Calculations on NbTiSr2O6 (P4/mmm) with LDA yield a near-Fermi-level density of states (DOS, window half-width ≈ 0.2 eV) of 0.199 states/eV per atom, a modulus of rigidity (Hill average) of 109.5 GPa, a Hill-averaged Young's modulus of 277.8 GPa, an elastic modulus C11 of 338.4 GPa, an elastic modulus C12 of 158.5 GPa and an elastic modulus C13 of 103.4 GPa.
Calculations on a sheet of Ga2Te3 with optB88-vdW yield a near-Fermi-level density of states (DOS, window half-width ≈ 0.2 eV) of 0.463 states/eV per atom.